Relaxed structures from a DFT study of an O vacancy near the interface of Al2SiO5 on GaN(0001)

They can include metastable forms and reference structures, such as a clean host or a free molecule. Learned potentials proposed many of the starting structures, and made any amorphous part.

A periodic cell (Al30Ga75H4N75O75Si15, charge +1, net moment 1 μB), relaxed in r2SCAN:
274
Lattice="11.4785 0 0 -0.4415 11.47 0 0.5053 -0.5656 23.5528" pbc="T T T"
N 3.575 0.947 0.018
N 7.216 8.629 0.021
N 0.975 10.155 0.024
N 0.465 1.676 0.065
N 2.697 3.982 0.083
N 8.067 5.57 0.069
N 10.273 7.861 0.065
N 9.362 10.885 0.062
Ga 8.435 0.732 0.488
Ga 5.375 1.517 0.476
Ga 3.624 7.564 0.53
Ga 5.828 9.855 0.54
Ga 7.563 3.754 0.552
Ga 4.504 4.545 0.581
Ga 1.412 5.312 0.631
Ga 9.867 6.018 0.611
Ga 6.688 6.847 0.619
Ga 2.801 10.58 0.582
Ga 2.24 2.214 0.692
Ga 10.68 3.016 0.656
Ga 0.572 8.348 0.657
Ga 8.916 9.094 0.712
Ga -0.353 11.392 0.717
N 8.453 0.703 2.47
N 5.387 1.467 2.462
N 7.587 3.759 2.515
N 4.503 4.521 2.547
N 3.605 7.584 2.525
N 5.831 9.9 2.509
N 2.743 10.638 2.543
N 2.282 2.212 2.612
N 10.676 2.996 2.594
N 1.416 5.313 2.579
N 9.813 6.054 2.567
N 6.712 6.83 2.573
N 0.548 8.352 2.587
N 8.929 9.117 2.628
N -0.363 11.394 2.63
Ga 6.699 0.203 3.16
Ga 3.637 0.945 3.186
Ga 0.515 1.718 3.241
Ga 8.895 2.482 3.172
Ga 5.822 3.248 3.159
Ga 2.743 4.019 3.19
Ga 11.131 4.784 3.213
Ga 8.031 5.545 3.18
Ga 4.936 6.311 3.169
Ga 1.874 7.081 3.226
Ga 10.256 7.834 3.224
Ga 7.137 8.614 3.198
Ga 4.068 9.362 3.168
Ga 0.99 10.134 3.229
Ga 9.33 10.914 3.219
N 6.707 0.196 5.125
N 3.624 0.953 5.147
N 8.908 2.479 5.133
N 5.822 3.251 5.121
N 2.735 4.013 5.146
N 8.029 5.544 5.139
N 4.936 6.311 5.131
N 4.062 9.372 5.134
N 0.522 1.715 5.183
N 11.129 4.774 5.157
N 1.858 7.081 5.172
N 10.246 7.846 5.172
N 7.136 8.613 5.153
N 0.973 10.142 5.177
N 9.344 10.909 5.166
Ga 11.553 -0.066 5.812
Ga 8.462 0.707 5.797
Ga 5.388 1.473 5.77
Ga 2.294 2.232 5.786
Ga 10.673 2.993 5.786
Ga 7.585 3.757 5.767
Ga 4.5 4.532 5.771
Ga 1.418 5.288 5.784
Ga 9.799 6.049 5.768
Ga 6.695 6.822 5.774
Ga 3.633 7.59 5.788
Ga 0.538 8.358 5.805
Ga 8.901 9.118 5.788
Ga 5.816 9.886 5.793
Ga 2.745 10.639 5.801
N 5.387 1.479 7.722
N 2.281 2.231 7.749
N 10.683 2.988 7.743
N 7.591 3.752 7.728
N 4.492 4.535 7.732
N 1.418 5.29 7.733
N 9.807 6.042 7.71
N 6.691 6.821 7.733
N 3.633 7.592 7.739
N 8.897 9.113 7.745
N 11.54 -0.067 7.777
N 8.47 0.702 7.757
N 0.542 8.37 7.758
N 5.81 9.886 7.758
N 2.735 10.642 7.77
Ga 11.135 4.774 8.35
Ga 8.032 5.553 8.322
Ga 10.239 7.831 8.325
Ga 6.698 0.203 8.376
Ga 3.627 0.97 8.351
Ga 0.518 1.714 8.395
Ga 8.923 2.487 8.375
Ga 5.813 3.267 8.358
Ga 2.735 4.018 8.38
Ga 4.93 6.312 8.408
Ga 1.875 7.074 8.358
Ga 7.132 8.598 8.395
Ga 4.053 9.355 8.424
Ga 0.962 10.159 8.409
Ga 9.331 10.882 8.414
N 10.257 7.811 10.249
N 6.692 0.22 10.331
N 3.633 0.99 10.298
N 8.943 2.494 10.35
N 5.81 3.28 10.316
N 2.725 4.015 10.349
N 11.153 4.763 10.31
N 8.05 5.562 10.259
N 1.876 7.071 10.29
N 0.514 1.702 10.379
N 4.914 6.309 10.373
N 7.114 8.589 10.358
N 4.034 9.353 10.403
N 0.946 10.192 10.415
N 9.296 10.866 10.399
Ga 0.531 8.339 10.836
Ga 5.379 1.496 10.927
Ga 2.3 2.232 10.927
Ga 7.591 3.8 10.856
Ga 1.426 5.318 10.925
Ga 9.817 6.048 10.856
Ga 6.695 6.786 10.947
Ga 2.754 10.69 10.937
Ga 11.471 -0.061 11.034
Ga 8.442 0.721 10.967
Ga 10.702 3.009 10.973
Ga 4.489 4.536 11.016
Ga 8.909 9.023 11.006
Ga 5.815 9.894 10.98
Ga 3.59 7.564 11.104
H 9.098 8.692 12.488
O 0.684 8.193 12.624
O 7.572 3.776 12.711
O 9.804 5.629 12.707
O 6.835 6.357 12.734
O 5.419 1.734 12.838
O 2.28 1.957 12.81
O 4.148 4.377 12.822
O 1.233 5.414 12.837
O 5.761 10.175 12.77
O 3.064 11.14 12.75
O 11.076 0.316 12.924
O 8.314 1.007 12.865
O 11.143 3.115 12.899
O 3.445 7.346 12.926
Al 7.094 2.22 13.41
Al 0.622 1.711 13.509
Al 11.182 4.804 13.464
Al 8.212 5.364 13.52
Al 3.827 1.537 13.683
Al 2.273 6.471 13.83
Al 9.488 0.104 13.905
O 8.095 9.999 14.033
Si 0.501 8.649 14.119
Si 3.022 10.293 14.131
Si 6.419 9.925 14.198
Si 4.306 4.507 14.397
Al 6.346 6.874 14.389
O 1.47 9.925 14.43
O 10.499 8.811 14.599
O 8.137 6.936 14.684
O 5.958 8.494 14.769
O 8.769 4.393 14.894
O 5.581 5.355 14.885
Al 8.827 8.55 14.918
O 3.961 2.94 14.981
O 1.15 7.364 14.968
O 3.891 0.166 15.1
O 1.071 1.594 15.141
O 7.038 2.338 15.088
O 3.028 5.359 15.097
O 11.234 5.16 15.246
O 6.087 11.051 15.29
O 9.824 0.73 15.464
Si 9.808 4.689 16.019
Al 5.296 0.06 16.325
Al 0.122 6.694 16.399
O 8.689 9.233 16.459
Al 1.078 0.805 16.602
Si 6.732 2.536 16.604
Al 3.519 2.554 16.819
O 10.177 3.319 16.848
O 5.271 1.742 16.898
O 9.774 6.057 16.946
O 0.89 10.573 16.889
Al 9.488 1.259 17.04
O 1.851 3.525 17.005
Al 2.866 5.152 16.95
O 6.75 3.988 17.236
O 11.245 8.142 17.316
O 2.696 1.051 17.445
O 1.521 6.223 17.401
O 7.774 1.606 17.512
O 3.93 6.664 17.619
Al 0.284 3.237 17.72
O 4.107 4.016 17.659
O 6.769 6.842 17.798
O 4.263 10.708 17.824
Al 2.533 10.775 17.752
O 11.378 1.378 17.889
Si 8.288 9.594 17.933
Si 0.401 9.399 17.961
O 6.731 9.887 18.03
O 9.434 -0.283 18.243
Al 8.515 6.68 18.242
O 2.045 9.105 18.307
Si 5.337 6.948 18.512
Al 2.48 7.358 18.472
Al 5.643 4.169 18.576
O 8.766 8.332 18.843
Al 5.442 10.027 19.115
O 11.363 4.1 19.163
O 4.813 8.318 19.244
O 11.275 10.218 19.17
Al 10.777 0.176 19.289
O 8.849 5.246 19.26
Al 7.555 1.775 19.392
O 9.223 2.499 19.389
O 5.358 5.638 19.535
O 6.214 2.873 19.602
Si 9.801 4.042 19.647
O 7.033 0.178 19.971
O 2.053 6.94 20.036
O 10.693 0.901 20.935
O 5.3 10.046 20.985
O 1.736 -0.361 21.26
O 7.695 2.074 21.319
O 1.437 2.568 21.299
O 10.145 3.788 21.276
O 2.326 4.733 21.313
O 9.361 7.273 21.329
O 6.325 7.537 21.297
O 2.889 9.057 21.325
O 7.991 9.859 21.264
O 4.62 2.625 21.386
O 0.196 8.662 21.435
Si 6.709 10.816 21.42
Si 6.245 2.978 21.512
O 6.673 4.527 21.482
Al 5.646 5.916 21.514
O 0.283 6.035 21.475
Si 2.397 6.362 21.499
O 4.028 6.705 21.499
Al 4.572 8.466 21.5
Al 9.449 2.14 21.578
Al 0.472 4.237 21.578
Al 7.912 8.15 21.675
Al 0.846 1.004 21.774
Al 3.064 3.218 21.793
Si 1.488 9.601 21.806
Si 10.854 7.318 21.862
H 4.029 0.385 22.55
H 8.534 5.023 22.601
H 9.881 10.243 22.596
N 7.155 -0.325 23.203
N 6.31 2.719 23.404
N 2.301 6.54 23.369
N 9.458 1.942 23.45
N 11.687 4.178 23.512
N 5.464 5.747 23.522
N 4.608 8.768 23.463

A periodic cell (Al30Ga75H4N75O75Si15, charge +2), relaxed in r2SCAN:
274
Lattice="11.4785 0 0 -0.4415 11.47 0 0.5053 -0.5656 23.5528" pbc="T T T"
N 3.597 0.916 0.024
N 7.238 8.598 0.048
N 0.999 10.128 0.022
N 0.478 1.648 0.056
N 2.704 3.953 0.085
N 8.076 5.54 0.062
N 10.286 7.83 0.054
N 9.384 10.859 0.072
Ga 8.467 0.703 0.531
Ga 5.389 1.491 0.501
Ga 7.575 3.732 0.572
Ga 4.511 4.51 0.592
Ga 1.418 5.282 0.635
Ga 9.876 5.994 0.615
Ga 6.704 6.817 0.64
Ga 3.635 7.528 0.56
Ga 5.848 9.817 0.58
Ga 2.816 10.552 0.6
Ga 2.254 2.181 0.695
Ga 10.704 2.988 0.672
Ga 0.585 8.322 0.654
Ga 8.943 9.067 0.726
Ga -0.329 11.364 0.72
N 8.47 0.677 2.493
N 5.401 1.441 2.473
N 7.598 3.734 2.523
N 3.618 7.554 2.537
N 5.845 9.873 2.531
N 2.295 2.184 2.611
N 10.692 2.97 2.601
N 4.515 4.492 2.551
N 1.425 5.285 2.577
N 9.824 6.026 2.564
N 6.724 6.803 2.586
N 0.561 8.323 2.583
N 8.945 9.09 2.636
N 2.757 10.611 2.553
N -0.347 11.368 2.632
Ga 6.712 0.178 3.179
Ga 3.647 0.918 3.197
Ga 0.532 1.69 3.249
Ga 8.911 2.459 3.185
Ga 5.834 3.221 3.173
Ga 2.752 3.99 3.195
Ga 11.142 4.76 3.222
Ga 8.046 5.521 3.193
Ga 4.948 6.283 3.184
Ga 1.884 7.052 3.232
Ga 10.27 7.805 3.228
Ga 7.155 8.588 3.215
Ga 4.078 9.334 3.185
Ga 1.003 10.105 3.236
Ga 9.35 10.884 3.232
N 6.714 0.172 5.136
N 8.922 2.457 5.138
N 5.834 3.225 5.127
N 2.744 3.986 5.149
N 8.043 5.523 5.146
N 4.946 6.291 5.14
N 4.07 9.347 5.144
N 3.632 0.927 5.152
N 0.537 1.692 5.186
N 11.14 4.753 5.164
N 1.871 7.052 5.172
N 10.253 7.819 5.17
N 7.148 8.592 5.164
N 0.982 10.113 5.181
N 9.354 10.881 5.173
Ga 11.562 -0.089 5.811
Ga 8.473 0.682 5.797
Ga 5.394 1.448 5.78
Ga 2.308 2.205 5.797
Ga 10.688 2.968 5.79
Ga 7.599 3.735 5.768
Ga 4.51 4.508 5.768
Ga 1.43 5.264 5.791
Ga 9.813 6.029 5.782
Ga 6.708 6.802 5.78
Ga 3.64 7.569 5.801
Ga 0.543 8.323 5.8
Ga 8.915 9.089 5.803
Ga 5.822 9.86 5.805
Ga 2.753 10.614 5.809
N 8.477 0.682 7.749
N 5.386 1.456 7.73
N 10.699 2.963 7.746
N 7.606 3.737 7.723
N 4.505 4.517 7.721
N 1.43 5.266 7.741
N 9.824 6.027 7.727
N 6.705 6.809 7.735
N 0.542 8.322 7.74
N 11.542 -0.084 7.768
N 2.297 2.206 7.765
N 3.637 7.577 7.755
N 8.91 9.082 7.762
N 5.805 9.863 7.769
N 2.732 10.618 7.775
Ga 5.827 3.25 8.341
Ga 8.045 5.539 8.317
Ga 6.707 0.181 8.367
Ga 3.632 0.935 8.376
Ga 0.532 1.687 8.397
Ga 8.933 2.467 8.363
Ga 2.754 4 8.371
Ga 11.146 4.748 8.35
Ga 4.944 6.291 8.391
Ga 1.877 7.054 8.37
Ga 10.257 7.812 8.364
Ga 7.134 8.589 8.404
Ga 4.045 9.344 8.45
Ga 0.945 10.108 8.373
Ga 9.335 10.862 8.408
N 6.707 0.205 10.31
N 3.638 0.948 10.348
N 8.951 2.485 10.334
N 5.829 3.272 10.287
N 2.758 4.008 10.342
N 11.164 4.731 10.316
N 8.068 5.562 10.253
N 4.942 6.288 10.35
N 1.885 7.046 10.308
N 10.28 7.795 10.315
N 0.885 10.108 10.318
N 0.536 1.678 10.4
N 7.102 8.598 10.372
N 9.29 10.85 10.382
N 3.999 9.358 10.452
Ga 7.606 3.8 10.833
Ga 8.448 0.712 10.949
Ga 5.409 1.479 10.894
Ga 2.323 2.232 10.917
Ga 1.44 5.285 10.91
Ga 9.834 6.021 10.859
Ga 6.709 6.788 10.924
Ga 0.564 8.306 10.917
Ga 11.483 -0.114 10.999
Ga 10.701 2.979 10.963
Ga 4.519 4.525 10.992
Ga 8.902 9.024 11.013
Ga 5.793 9.908 11.005
Ga 2.639 10.652 10.96
Ga 3.623 7.534 11.089
H 9.054 8.719 12.512
O 1.845 11.095 12.589
O 7.621 3.852 12.689
O 9.844 5.647 12.725
O 6.857 6.42 12.723
O 1.002 8.183 12.748
O 10.984 0.361 12.831
O 8.311 1.077 12.827
O 5.502 1.816 12.762
O 2.303 2.239 12.833
O 4.285 4.203 12.849
O 1.227 5.402 12.82
O 5.667 10.317 12.768
O 11.128 3.092 12.946
O 3.595 7.106 12.871
Al 0.643 1.665 13.355
Al 7.135 2.297 13.371
Al 11.201 4.787 13.473
Al 8.228 5.45 13.492
Al 3.965 2.121 13.616
Al 2.162 6.637 13.691
Al 9.466 0.197 13.88
O 8.023 10.134 14.027
Si 2.478 -0.233 14.162
Si 0.615 8.722 14.224
Si 6.318 10.065 14.201
Al 6.413 7.045 14.346
Si 4.362 4.743 14.36
O 10.581 9.086 14.45
O 3.754 0.619 14.596
O 8.205 7.11 14.614
O 1.235 0.766 14.815
O 5.912 8.611 14.751
Al 8.9 8.719 14.8
O 1.77 9.758 14.766
O 8.658 4.545 14.941
O 5.601 5.578 14.903
O 3.034 5.518 15.021
O 1.048 7.322 15.008
O 7.1 2.429 15.054
O 4.107 3.214 15.065
O 6.395 -0.326 15.323
O 11.226 5.082 15.269
O 9.825 0.84 15.437
Si 9.767 4.708 16.012
O 8.766 9.312 16.398
Si 6.685 2.562 16.543
Al 0.15 6.635 16.453
Al 1.248 0.99 16.621
O 1.569 2.849 16.625
Al 3.638 2.466 16.709
O 10.059 3.284 16.795
Al 3.134 5.415 16.819
O 5.318 1.697 16.884
Al 6.16 -0.02 16.969
Al 9.492 1.314 17.044
O 9.822 6.071 16.965
O 0.943 10.695 17.015
O 6.673 3.974 17.253
O 11.374 8.134 17.34
O 2.901 0.989 17.393
O 7.636 1.431 17.438
O 1.609 6.109 17.382
Al 11.661 3.147 17.634
O 3.924 4.009 17.625
O 3.994 6.79 17.615
O 6.816 6.834 17.747
Al 2.705 10.757 17.726
O 11.331 1.333 17.875
Si 8.315 9.67 17.851
O 6.715 10.117 17.876
Si 0.474 9.446 17.969
O 4.406 10.788 18.082
O 9.416 -0.261 18.239
Al 8.536 6.702 18.239
O 2.13 9.106 18.288
Si 5.426 6.95 18.52
Al 2.447 7.344 18.48
Al 5.537 4.095 18.582
O 8.65 8.402 18.792
O 11.341 4.094 19.027
O 9.165 2.514 19.185
O 11.225 10.141 19.191
Al 10.796 0.143 19.265
O 8.864 5.264 19.251
O 5.021 8.323 19.278
Al 5.546 10.021 19.253
Al 7.547 1.756 19.414
O 5.349 5.608 19.479
O 6.165 2.803 19.584
Si 9.793 4.018 19.569
O 7.086 0.116 20.007
O 2.069 6.924 20.047
O 10.683 0.896 20.906
O 5.354 10.022 21.088
O 10.169 3.71 21.183
O 1.731 -0.395 21.251
O 7.735 2.081 21.279
O 1.435 2.545 21.292
O 2.34 4.706 21.308
O 9.383 7.276 21.295
O 6.356 7.492 21.339
O 2.933 9.048 21.326
O 8.028 9.825 21.302
O 4.622 2.591 21.401
O 6.662 4.492 21.45
O 0.267 5.985 21.45
O 0.245 8.611 21.435
Si 6.242 2.947 21.531
Si 2.427 6.332 21.505
O 4.053 6.681 21.487
Si 6.763 10.787 21.503
Al 9.475 2.106 21.634
Al 0.477 4.205 21.591
Al 5.66 5.889 21.563
Al 4.602 8.441 21.563
Al 7.936 8.116 21.716
Al 0.849 0.975 21.764
Al 3.064 3.186 21.799
Si 1.518 9.574 21.805
Si 10.872 7.287 21.851
H 4.055 0.351 22.556
H 8.536 4.996 22.594
H 9.89 10.219 22.606
N 7.194 -0.341 23.251
N 6.33 2.687 23.397
N 2.316 6.51 23.363
N 9.472 1.917 23.477
N 11.688 4.148 23.507
N 5.477 5.713 23.536
N 4.628 8.731 23.498

A periodic cell (Al30Ga75H4N75O75Si15, charge +2), relaxed in r2SCAN:
274
Lattice="11.4785 0 0 -0.4415 11.47 0 0.5053 -0.5656 23.5528" pbc="T T T"
N 3.588 0.931 0.029
N 10.28 7.843 0.043
N 7.234 8.603 0.049
N 0.992 10.141 0.031
N 0.467 1.671 0.065
N 2.689 3.973 0.065
N 8.066 5.547 0.066
N 9.379 10.87 0.084
Ga 5.38 1.502 0.505
Ga 8.463 0.707 0.553
Ga 7.562 3.746 0.592
Ga 4.5 4.523 0.574
Ga 1.398 5.3 0.611
Ga 9.866 6.007 0.606
Ga 6.687 6.822 0.632
Ga 3.619 7.531 0.551
Ga 5.841 9.816 0.588
Ga 2.807 10.567 0.612
Ga 2.247 2.203 0.69
Ga 10.704 3.013 0.686
Ga 0.577 8.332 0.652
Ga 8.938 9.074 0.728
Ga -0.334 11.381 0.726
N 8.465 0.679 2.508
N 5.391 1.445 2.477
N 7.585 3.738 2.537
N 4.502 4.491 2.539
N 3.604 7.55 2.536
N 5.838 9.871 2.538
N 2.286 2.191 2.612
N 10.686 2.98 2.614
N 1.411 5.288 2.563
N 9.817 6.03 2.563
N 6.713 6.8 2.582
N 0.553 8.326 2.583
N 8.94 9.089 2.639
N 2.748 10.614 2.564
N -0.354 11.373 2.639
Ga 6.703 0.18 3.18
Ga 3.636 0.923 3.203
Ga 8.903 2.463 3.193
Ga 5.818 3.226 3.18
Ga 2.739 3.997 3.193
Ga 11.136 4.769 3.233
Ga 8.039 5.525 3.198
Ga 4.937 6.277 3.18
Ga 1.87 7.05 3.235
Ga 10.266 7.806 3.235
Ga 7.151 8.581 3.214
Ga 4.067 9.329 3.186
Ga 0.993 10.105 3.242
Ga 9.345 10.882 3.24
Ga 0.524 1.695 3.258
N 6.708 0.168 5.133
N 8.91 2.454 5.146
N 5.819 3.223 5.135
N 4.935 6.269 5.138
N 4.06 9.331 5.146
N 3.62 0.922 5.162
N 0.523 1.685 5.199
N 2.73 3.981 5.152
N 11.135 4.752 5.178
N 8.039 5.516 5.155
N 1.854 7.041 5.182
N 10.254 7.814 5.18
N 7.147 8.575 5.162
N 0.974 10.103 5.188
N 9.348 10.873 5.18
Ga 11.557 -0.102 5.823
Ga 8.468 0.675 5.799
Ga 5.388 1.442 5.779
Ga 2.294 2.204 5.806
Ga 10.674 2.968 5.797
Ga 7.585 3.729 5.778
Ga 4.49 4.494 5.79
Ga 1.425 5.254 5.819
Ga 9.806 6.029 5.795
Ga 6.692 6.786 5.782
Ga 3.63 7.544 5.796
Ga 0.54 8.32 5.827
Ga 8.911 9.08 5.808
Ga 5.822 9.85 5.784
Ga 2.743 10.602 5.813
N 5.385 1.443 7.726
N 7.586 3.724 7.737
N 9.817 6.028 7.744
N 6.679 6.778 7.737
N 3.629 7.524 7.743
N 5.819 9.846 7.734
N 11.538 -0.11 7.783
N 8.475 0.669 7.751
N 2.275 2.192 7.777
N 10.676 2.964 7.752
N 4.471 4.479 7.753
N 1.429 5.244 7.781
N 0.544 8.324 7.782
N 8.909 9.069 7.767
N 2.731 10.591 7.784
Ga 8.035 5.528 8.32
Ga 6.702 0.16 8.356
Ga 3.629 0.922 8.352
Ga 0.498 1.674 8.388
Ga 8.915 2.453 8.373
Ga 5.808 3.23 8.368
Ga 2.733 3.962 8.444
Ga 11.134 4.745 8.37
Ga 4.925 6.246 8.422
Ga 1.874 7.039 8.399
Ga 10.254 7.812 8.394
Ga 7.13 8.56 8.385
Ga 4.073 9.289 8.389
Ga 0.949 10.112 8.43
Ga 9.326 10.848 8.42
N 6.701 0.172 10.293
N 3.64 0.918 10.303
N 8.927 2.466 10.348
N 5.81 3.241 10.321
N 11.15 4.744 10.335
N 8.057 5.55 10.254
N 1.879 7.033 10.341
N 7.107 8.546 10.332
N 4.074 9.242 10.336
N 0.463 1.659 10.365
N 4.915 6.197 10.393
N 10.284 7.809 10.354
N 0.921 10.144 10.436
N 9.28 10.835 10.398
N 2.71 3.913 10.483
Ga 7.59 3.791 10.826
Ga 5.398 1.432 10.905
Ga 2.255 2.07 10.927
Ga 9.813 6.031 10.873
Ga 6.685 6.758 10.922
Ga 2.783 10.56 10.86
Ga 8.428 0.684 10.963
Ga 10.681 2.99 10.954
Ga 1.425 5.279 10.973
Ga 0.574 8.31 10.966
Ga 8.87 9.012 11.027
Ga 5.809 9.856 10.959
Ga 11.44 -0.095 11.057
Ga 4.493 4.44 11.11
Ga 3.633 7.489 11.11
H 8.9 8.774 12.538
O 3.199 10.663 12.61
O 1.923 1.254 12.736
O 5.688 1.757 12.725
O 7.678 3.877 12.689
O 9.8 5.7 12.742
O 6.816 6.424 12.73
O 5.884 10.242 12.712
O 1.025 8.266 12.806
O 8.361 1.054 12.868
O 11.135 3.156 12.893
O 1.186 5.518 12.87
O 3.571 7.049 12.9
O 10.891 0.279 12.956
O 4.294 4.038 13.034
Al 7.276 2.324 13.354
Al 11.171 4.851 13.467
Al 8.194 5.489 13.523
Si 2.779 0.052 13.601
Al 0.363 1.662 13.567
Al 2.092 6.803 13.773
Al 9.391 0.118 13.988
Al 4.707 2.237 14.1
Si 0.54 9.008 14.184
Si 6.259 10.044 14.231
O 7.957 10.106 14.213
Al 6.322 7.064 14.341
O 1.29 10.466 14.305
O 10.454 9.065 14.368
Si 4.208 4.845 14.473
O 3.654 0.932 14.621
O 8.118 7.092 14.652
O 5.809 8.616 14.799
O 6.51 2.495 14.933
O 8.625 4.492 14.946
O 5.501 5.647 14.916
Al 8.841 8.678 14.883
O 2.877 5.599 15.093
O 1.096 7.722 15.137
O 0.787 1.702 15.207
O 11.165 5.29 15.231
O 6.223 -0.308 15.295
O 4.064 3.393 15.336
O 9.547 0.917 15.504
Si 9.743 4.809 15.999
Al 0.962 0.682 16.526
Si 6.477 2.583 16.549
Al 0.092 6.798 16.467
O 8.861 9.241 16.501
O 0.347 10.46 16.652
O 10.134 3.4 16.759
O 5.15 1.681 16.94
Al 3.461 2.524 16.887
O 1.853 3.506 16.945
O 9.717 6.167 16.935
Al 6.166 0.004 16.973
Al 2.839 5.133 16.969
Al 9.441 1.512 17.113
O 7.506 1.448 17.334
O 6.646 3.975 17.252
O 2.597 0.887 17.35
O 1.482 6.193 17.396
Al 0.272 3.234 17.586
O 3.885 6.686 17.672
O 6.744 6.84 17.713
O 11.275 8.055 17.666
O 11.341 1.423 17.844
O 6.717 10.152 17.833
O 3.984 3.969 17.888
Si 0.351 9.494 17.921
Si 8.32 9.704 17.895
Al 2.788 10.841 17.926
O 2.07 9.24 18.12
Al 8.456 6.735 18.238
O 4.456 10.912 18.212
O 9.404 -0.218 18.287
Al 2.369 7.395 18.418
Si 5.339 6.95 18.483
Al 5.574 4.141 18.652
O 8.528 8.432 18.875
O 9.139 2.491 18.995
O 11.322 4.085 19.035
O 8.814 5.243 19.195
O 4.993 8.362 19.207
O 11.387 10.356 19.186
Al 10.802 0.255 19.255
Al 5.608 10.019 19.272
Al 7.548 1.743 19.43
Si 9.763 4.008 19.503
O 5.408 5.664 19.538
O 6.208 2.821 19.616
O 7.118 0.106 20.017
O 2.059 7.035 20.029
O 10.679 0.952 20.917
O 10.114 3.699 21.127
O 5.382 10.022 21.096
O 1.76 -0.347 21.292
O 7.776 2.099 21.262
O 1.433 2.574 21.276
O 2.328 4.744 21.255
O 9.377 7.282 21.289
O 6.337 7.536 21.346
O 2.94 9.113 21.326
O 8.057 9.846 21.341
O 4.627 2.648 21.391
O 0.266 6.017 21.421
O 0.231 8.656 21.434
Si 6.257 2.976 21.525
Al 0.455 4.228 21.528
O 6.685 4.52 21.467
Al 5.655 5.915 21.511
Si 2.406 6.372 21.462
O 4.036 6.717 21.477
Si 6.782 10.792 21.53
Al 4.592 8.465 21.586
Al 9.484 2.123 21.7
Al 7.932 8.128 21.711
Al 0.851 1.012 21.773
Al 3.059 3.232 21.773
Si 10.868 7.314 21.837
Si 1.516 9.607 21.815
H 4.04 0.356 22.562
H 8.514 4.993 22.598
H 9.877 10.233 22.618
N 7.192 -0.328 23.268
N 2.301 6.527 23.344
N 6.331 2.693 23.388
N 9.465 1.929 23.521
N 11.667 4.161 23.468
N 5.463 5.726 23.516
N 4.616 8.745 23.513
